crystal; space group; method; remark; magnetic moment per atom [μB/atom]
CaTh4As5; Immm; r²SCAN; -; 0.00
Zr6Pb2O; P4/mnc; r²SCAN; -; 0.00
Cu2CdCl4; P-42m; HSE06; -; 0.00
HfTa2Te6; C2/m; optB86b-vdW; -; 0.00
Ti4ZnIn3; P4/mmm; r²SCAN; -; 0.00
TiGeO3; R-3; HSE06+D3; -; 0.00
RbLaCdTe3; Cmcm; r2SCAN+rVV10; -; 0.00
Li3ScIn4; R-3m; r²SCAN; -; 0.00
Ta5GaSn2; I4/mcm; r²SCAN; -; 0.00
Ba5Bi3O; I4/mcm; r2SCAN+rVV10; -; 0.00
MgCd2ZnSe4; I-4; r2SCAN+rVV10; -; 0.00
double perovskite Ca2MgIrO6; -; r²SCAN; -; 0.00
Y6In2C; Fm-3m; r²SCAN; the magnetic order is undecided; 0.11
BaTm2O4; Cmcm; r²SCAN; 4f moments left out; 0.00
V2F7; Imma; r²SCAN; -; 0.22
Ti4InAlN2; Pmma; r²SCAN; -; 0.00